Calculated properties

According to DD-PBE0, the chlorine-on-oxygen substitutional defect in InGaZnO4 (amorphous) (O site, original bond lengths 1.96 Å (Zn), 2.03 Å (In), 2.08 Å (In)) (remark: a learned potential made the glass; not checked against measurements; one site in one model) has a reaction energy of filling the O vacancy (negative if favourable) (from ½Cl2, charge 0 when empty and +1 when filled, Fermi level at the conduction band minimum) of -1.27 eV and a reaction energy of filling the O vacancy (negative if favourable) (from ½Cl2, charge +2 when empty and +1 when filled, Fermi level at the conduction band minimum) of -2.23 eV.